DFT results

With DD-r2SCAN, we obtain for a bromine-on-oxygen substitution (BrO) in α-Al2O3 (R-3c) (N↑ − N↓ equivalent to 0 μB at q = +5 and 1 μB at q = +4) (remark: it has rearranged away from the named sites; one charge is never the lowest (negative U); an unsure charge correction; such values missed their lab check) a relaxation energy (charge +5, from the geometry of charge +4) of 2.57 eV, a Huang Rhys factor (charge +5, from the geometry of charge +4) of 40, an effective phonon energy (charge +5, along the +5/+4 configuration coordinate) of 60 meV, a relaxation energy (charge +4, from the geometry of charge +5) of 2.35 eV, a Huang Rhys factor (charge +4, from the geometry of charge +5) of 57 and an effective phonon energy (charge +4, along the +5/+4 configuration coordinate) of 37 meV. Calculations on the reaction (Cp)* → cyclo[CCHCHCHCH]* + H* on Si-terminated CoSi2(111) with optB88-vdW//rev-vdW-DF2 (remark: the same calculation in rev-vdW-DF2 missed its lab check) yield an activation barrier from the adsorbed reactant of 0.81 eV. With r2SCAN+rVV10, we obtain for rutile-type TiO2 with 1 Al and 1 Ta substituted on the Ti sublattice per 8-formula-unit cell (most stable configuration found, (110)-oriented film, -2% in-plane biaxial strain, Cm symmetry) (remark: not checked against measurements; for one orientation of the dopants) an effective coordination number of Al of 6, a largest displacement of Al from its ideal site of 0.01 Å, a mean bond length of Ta of 1.956 Å, a shortest bond of Ta of 1.917 Å, an effective coordination number of Ta of 5.9 and a largest displacement of Ta from its ideal site of 0.10 Å. Calculations on Cl segregated at the Σ5 (210)[001] symmetric tilt grain boundary in fcc Cu (one segregated atom for every 0.86 nm² of boundary) with DFT-r2SCAN (remark: not checked against measurements) yield a free-surface segregation energy from a substitutional site in bulk Cu (negative if bound) (solute at its most stable site on either fracture surface) of -4.16 eV. Calculations on the vacancy-zirconium pair (VO–ZrHf) in baddeleyite-type HfO2 (oxygen site having 4 hafnium neighbours, mean distance 2.20 Å, excess of spin-up over spin-down worth 1 μB at charge -1 and 0 μB at charge -2) with DFT-r2SCAN (remark: the spin is unsure; one charge would lose its carrier to a band; the host also self-traps holes; such values missed their lab check) yield an emission width at 0 K (hole capture at charge -2) of 0.43 eV. With DFT-r2SCAN, we obtain for an O atom (bonded to 1 In and 2 Ga; 2.95 Å from the defect) at an O vacancy (charge 0; the missing O was bonded to 2 In, 1 Ga and 1 Zn; nearest metals Ga at 1.8 Å, In at 2.1 Å, In at 2.1 Å, Zn at 2.5 Å and Ga at 3.5 Å) in amorphous In-Ga-Zn oxide (In:Ga:Zn = 5:1:3) (remark: such values missed their lab check; a learned potential made the glass) a quadrupole coupling C_Q of ¹⁷O of 5.55 MHz and a field-gradient asymmetry η of 0.53. Calculations on gaseous VMe4 (name: tetramethylvanadium) with ωB97X-D3(BJ) yield a Hirshfeld charge on the V atom of 0.46 e, a Hirshfeld charge on each methyl ligand of -0.11 e, a Hirshfeld spin population on the V atom of 1.01 and a Hirshfeld spin population on each methyl ligand of 0. With RPBE + Boltzmann transport, we obtain for AlB2-type ScB2 (remark: the same calculation in r2SCAN missed its lab check) a phonon-limited resistivity at 373 K (along a) of 12.0 μΩ cm, a phonon-limited resistivity at 373 K (along c) of 13.7 μΩ cm and a phonon-limited resistivity at 373 K (averaged over directions) of 12.5 μΩ cm. Calculations on a tin-on-silicon substitution (SnSi) in fluorite-type NiSi2 with RPBE (remark: not checked against measurements) yield a relaxation volume of 12.1 Å³, a slope of the formation energy with tensile biaxial strain in the (001) plane of -60 meV/% and a slope of the formation energy with tensile strain under uniaxial stress along [100] of -18 meV/%. Calculations on non-polar orthorhombic HfO2 (space group Pbcn) doped with 6.25 cat.% Si (in-plane cell vectors of the polar phase's (001) plane scaled by 0% biaxial strain, own orientation of lowest energy, one special quasi-random Hf30Si2O64 cell) with r2SCAN+rVV10 yield a volume per cation site of 36.22 Å³ and a mean in-plane stress (positive if tensile) of 9.2 GPa. Calculations on a surface Si atom (bonded to 4 O; 4.1 Å below the surface's top heavy atom; one of 6 alike) of amorphous SiO2 with 2.1 OSiMe3 and 2.1 OH per nm² with HSE06 ΔSCF on r2SCAN+rVV10 geometries (remark: its lab check passed, but had no case like this; one small patch, and a learned potential made the glass; the surface is metastable, as it has a lower form) yield a core-level Si 2p3/2 binding energy (from the vacuum level, calibrated to one measured line) of 108.20 eV and a core-level Si 2p3/2 binding-energy shift (relative to the substrate's own line) of -0.22 eV. Calculations on the exchange reaction HfF4(g) + AlI3(g) → HfF3I(g) + AlFI2(g) with ωB97M-V//ωB97X-D3(BJ) (remark: not checked against measurements) yield a reaction enthalpy at 298 K of 4.6 kJ/mol, a Gibbs energy of reaction at 100 °C and 1 bar of -4.1 kJ/mol, a Gibbs energy of reaction at 200 °C and 1 bar of -6.6 kJ/mol, a Gibbs energy of reaction at 300 °C and 1 bar of -9.0 kJ/mol and a Gibbs energy of reaction at 400 °C and 1 bar of -11.4 kJ/mol. Calculations on a boron-on-silicon substitution (BSi) in Si2ON2 (Cmc2_1) (growth conditions chosen to minimise the dopant's formation energy, chemical potentials of -1.72 eV (B) and -1.69 eV (Si) referenced to the elements) with r2SCAN with HSE06 band edges + a polaron self-interaction correction (remark: not checked against measurements) yield a formation energy with Fermi level at valence band top (charge 0) of 3.20 eV. With r2SCAN+rVV10, we obtain for a neutral Zn atom on Ga's site in bare (111)B face of GaAs reconstructed with 2×2 periodicity (slab model with a 1.66 nm² lateral cell) a mean length of the Zn atom's bonds to the host (in the second atomic layer) of 2.45 Å, a mean length of the Zn atom's bonds to the host (in the fourth atomic layer) of 2.44 Å and a mean length of the Zn atom's bonds to the host (in the sixth atomic layer) of 2.43 Å. Calculations on a single gas-phase pair of neutral Na and Co atoms (lowest-energy electronic state found) with scalar-relativistic r2SCAN yield a highest occupied orbital energy (0.15 Å apart) of -7.80 eV, a highest occupied orbital energy (0.2 Å apart) of -6.83 eV, a highest occupied orbital energy (0.25 Å apart) of -6.13 eV, a highest occupied orbital energy (0.3 Å apart) of -5.95 eV, a highest occupied orbital energy (0.35 Å apart) of -6.75 eV and a highest occupied orbital energy (0.4 Å apart) of -7.16 eV. With ωB97M-V/C-PCM//B3LYP-D4, we obtain for the aqueous cleavage of the Si-N bond of SiH(NH2)2-NHSiH3 (a cluster model of hydrogen-rich nitride or polysilazane) by OH⁻ (3 further explicit waters, etchant at 1 mol/L, associative path) (remark: this method missed its lab check; the change with temperature is unreliable; ωB97M-V's Si-N barriers are far below those from measured etch rates) a log10 of the Eyring rate per bond in s⁻¹ (80 °C, 1 mol/L of etchant) of 2.9.